First-principles data

a-InGaZnO4 cooled at a rate of 270 × 10¹² K/s, Ga atom (bonded to 4 O at 1.87 to 1.92 Å), quenched sample no. 2, free of defects by LAK on r²SCAN geometries (remark: such values missed their lab check; a learned potential made the glass) => ⁷¹Ga NMR quadrupolar coupling parameter C_Q 12.8 MHz
Ga2O3 in the amorphous phase, Ga atom (bonded to 5 O at 1.78 to 2.06 Å), quenched sample no. 2, free of defects by HSE06 on r²SCAN geometries (remark: such values missed their lab check; a learned potential made the glass) => ⁷¹Ga NMR quadrupolar coupling parameter C_Q -12.9 MHz